{"formula": "Cd3PbS4", "sg": "Cm, no. 8", "case": "+2% biaxial strain parallel to (100)", "xc": "hybrid DFT (HSE06)", "calculated bandgap energy [eV]": 1.79}
{"formula": "Al2CdLaPt2", "sg": "P-3m1, no. 164", "xc": "hybrid DFT (HSE06)", "average volume per atom [Å³/atom]": 19.9}
{"formula": "AlCo2NiPt2", "sg": "P4mm, no. 99", "xc": "DFT (PBEsol)", "lowest zone-center optical phonon frequency (negative if imaginary) [cm-1]": 81.45}
{"formula": "SiSrZn3", "sg": "I4mm, no. 107", "xc": "MS-PBEl", "average volume per atom [Å³/atom]": 19.5}
{"formula": "ZrSiC2", "sg": "P63mc", "xc": "hybrid DFT (HSE06)", "formation energy from the elements [eV per atom]": -0.02}
{"formula": "I2OSr2", "sg": "Ibam, no. 72", "case": "+2% biaxial strain parallel to (100)", "xc": "hybrid DFT (HSE06)", "calculated lowest direct band-gap energy E_dir [eV]": 4.393}
{"formula": "BCV2", "sg": "Amm2, no. 38", "case": "cell parameters taken from Ti2BC", "xc": "hybrid DFT (HSE06)", "lowest zone-center optical phonon frequency (negative if imaginary) [cm-1]": 185.3}
{"formula": "CdTe", "case": "(111) plane strained biaxially by +2%, remaining dimensions unchanged", "xc": "LC-ωPBE", "calculated bandgap energy [eV]": 5.80, "observed": "unstrained CdTe (sphalerite, F-43m): band gap = 1.5 eV (at Γ)"}
{"formula": "BaFSe2Y", "sg": "P4/mmm, no. 123", "xc": "DFT (r2SCAN)", "hole effective mass m_h* harmonically averaged over directions [mₑ]": 0.473}
{"formula": "AgMgZn2", "sg": "I4/mmm, no. 139", "xc": "DFT (PBEsol)", "(ρλ)_avg over directions [10⁻¹⁶ Ω m²]": 10.99, "(ρλ)_ab [10⁻¹⁶ Ω m²]": 9.900, "ρ × λ parallel to the c axis [10⁻¹⁶ Ω m²]": 14.11, "Voigt-Reuss-Hill Poisson ratio ν_VRH": 0.343, "longitudinal acoustic velocity (polycrystalline average) [km/s]": 4.128, "v_t (polycrystal) [km/s]": 2.016}
{"formula": "MoN4W3", "sg": "P-6m2, no. 187", "xc": "PET-OMAD-S (machine-learned potential)", "arithmetic mean of the Voigt and Reuss shear moduli [GPa]": 115.5, "polycrystalline Young's modulus (Hill) [GPa]": 312.4, "elastic stiffness c11 [GPa]": 527.7, "elastic stiffness c12 [GPa]": 220.4, "elastic stiffness c13 [GPa]": 281.5, "elastic stiffness c33 [GPa]": 575.6}
{"formula": "Mo2Si6V", "sg": "C222, no. 21", "xc": "DFT (r2SCAN)", "average volume per atom [Å³/atom]": 13.0}